Computed values

We ran DFT (r2SCAN) on interstitial hydrogen in amorphous indium tin oxide (In:Sn = 9:1) (averaged over samples) (remark: a learned potential made the glass; the activation energy is too high, to judge by measurements on In-Ga-Zn oxides) and found that its effective long-range hopping barrier with the deepest site as energy zero, charge +1 is 1.25 eV.